Computed values

r2SCAN run on Ge₂PbSi in Amm2, #38, under uniaxial strain of +0.8% in the [100] direction finished: calculated electronic band gap = 0.00 eV
AM05 run on wolframite-type MoNiO₄ in P2/c, #13 finished: total magnetic moment per atom = 0.33 μ_B/atom
LDA run on Bi₂GeTe₄ in R3̄m, #166, +2% (101̄0) biaxial strain, out-of-plane dimension fixed finished: electron band mass = 0.13 m0
HSE06 run on AgAlCd₂Se₄ in I4̄2m, #121 finished: compression modulus = 53 GPa
PBEsol run on Ag₂BaPd in Cmcm, #63 finished: ΔEf = -0.26 eV atom⁻¹
PBEsol run on In₃N₆Sc₂Y in Cm, #8 (remark: doubtful) finished: hole eff. mass (directional harmonic avg.) = 0.625 m0
PBEsol run on As₂GeHf₆ in P6̄2m, #189, P6̄2m chemical order, 50% hetero-pairs finished: volume per atom = 18.7 Å3/atom
PET-OMat-S (machine-learned potential) run on Mn₃Ni₇PdPt in Pmmm, #47, under 1.5 GPa finished: volume per atom = 12.1 Å3/atom